Calculated properties

* ferromagnetic Ni(100) slab with one Rh-for-Ni substitution 5.2 Å below the surface: RPBE on rescaled rev-vdW-DF2 geometries (remark: the same calculation in rev-vdW-DF2 missed its lab check on pure metals) substitution energy of Rh for Ni relative to solid Rh and ferromagnetic bulk Ni 0.08 eV
* As in place of one Ta atom 0.6 Å below the N-terminated ε-TaN(10-11) surface, As relaxes off the site: rev-vdW-DF2 (remark: this method missed its lab check on pure metals; metastable, as the impurity lies lower away from the site) As-on-Ta defect formation energy E_f (chemical potentials: gas-phase AsH3 − 3/2 H2 for As, elemental solid for Ta) 0.81 eV
* one substitutional antimony atom on the molybdenum sublattice 1.2 Å below the hexagonal MoSi2(10-11) surface terminated by silicon, Sb relaxes off the site: r2SCAN+rVV10 on rescaled rev-vdW-DF2 geometries (remark: the same calculation in rev-vdW-DF2 missed its lab check on pure metals; metastable, as the impurity lies lower away from the site) Sb-on-Mo defect formation energy E_f (chemical potentials: gas-phase SbH3 − 3/2 H2 for Sb, elemental solid for Mo) 0.33 eV, E_segr from a like site at 4.6 Å depth to this site (negative if exothermic) -4.65 eV
* Sb_Ti substitutional defect in amorphous TiSi, mean over sites: RPBE on r2SCAN geometries (remark: not checked against measurements; a learned potential made the glass) substitution energy relative to bulk Sb and bulk Ti 2.06 eV
* P_Ta substitutional defect in amorphous Ta50C25N25, mean over sites: PBEsol on r2SCAN geometries (remark: not checked against measurements; a learned potential made the glass) substitution energy relative to bulk P and bulk Ta 2.20 eV
* Rh in place of one Ta atom 4.6 Å below the Ta(110) surface: BEEF-vdW on rescaled rev-vdW-DF2 geometries (remark: the same calculation in rev-vdW-DF2 missed its lab check on pure metals) substitutional formation energy E_form (Rh supplied by solid rhodium, Ta removed to solid tantalum) -1.30 eV
* Rh substituting for one Co atom at a depth of 2.1 Å in Al/Co-terminated CoAl(110): r2SCAN+rVV10 on rescaled rev-vdW-DF2 geometries (remark: the same calculation in rev-vdW-DF2 missed its lab check on pure metals; the slab may have a lower magnetic state) substitution energy of Rh for Co relative to solid Rh and ferromagnetic bulk Co -1.03 eV, E_segr from a like site at 4.1 Å depth to this site (negative if exothermic) -0.04 eV
* Hf substituting for one Si atom at a depth of 5.6 Å in Si-terminated ZrSi2(021), axes c < a < b, Hf relaxes off the site: RPBE on rescaled rev-vdW-DF2 geometries (remark: the same calculation in rev-vdW-DF2 missed its lab check on pure metals) substitutional formation energy E_form (Hf supplied by solid hafnium, Si removed to solid silicon) 1.58 eV
* Ta_W substitutional defect in amorphous W50Si20N30, mean over sites: r²SCAN (remark: not checked against measurements; a learned potential made the glass) substitution energy relative to bulk Ta and bulk W -1.22 eV
* Zn_Ta substitutional defect in amorphous Ru50Ta50, mean over sites: PBEsol on r2SCAN geometries (remark: not checked against measurements; a learned potential made the glass; only 2 sites gave a value) substitution energy relative to bulk Zn and bulk Ta 0.64 eV
* Zr on Nb's site in amorphous Ni60Nb40, mean over sites: RPBE on r2SCAN geometries (remark: not checked against measurements; a learned potential made the glass; only 2 sites gave a value) substitution energy relative to bulk Zr and bulk Nb -0.42 eV
* Ge_Ta substitutional defect in amorphous Ru37Ta37N26, mean over sites: RPBE on r2SCAN geometries (remark: not checked against measurements; a learned potential made the glass; only 2 sites gave a value) substitution energy relative to bulk Ge and bulk Ta 2.01 eV
* Rh in place of one Si atom in the top plane of the Si-terminated MnP-type RhSi(011) surface, axes b < a < c: BEEF-vdW on rescaled rev-vdW-DF2 geometries (remark: the same calculation in rev-vdW-DF2 missed its lab check on pure metals) substitutional formation energy E_form (Rh supplied by solid rhodium, Si removed to solid silicon) 2.16 eV, E_segr from a like site at 4.2 Å depth to this site (negative if exothermic) -1.00 eV
* TaSi2(10-12) slab with one Pd atom substituted at the Ta site 1.2 Å below its Si-terminated surface: r2SCAN+rVV10 on rescaled rev-vdW-DF2 geometries (remark: the same calculation in rev-vdW-DF2 missed its lab check on pure metals) substitutional formation energy E_form (Pd supplied by solid palladium, Ta removed to solid tantalum) 0.64 eV, E_segr from a like site at 4.2 Å depth to this site (negative if exothermic) -1.45 eV
* Hf substituting for one Ru atom at a depth of 4.2 Å in Al/Ru-terminated RuAl(110): BEEF-vdW on rescaled rev-vdW-DF2 geometries (remark: the same calculation in rev-vdW-DF2 missed its lab check on pure metals) substitutional formation energy E_form (Hf supplied by solid hafnium, Ru removed to solid ruthenium) 0.24 eV
* Zr-doped Cu(100) (one substitutional dopant, site 5.4 Å below the surface): r2SCAN+rVV10 on rescaled rev-vdW-DF2 geometries (remark: the same calculation in rev-vdW-DF2 missed its lab check on pure metals) substitutional formation energy E_form (Zr supplied by solid zirconium, Cu removed to solid copper) 0.51 eV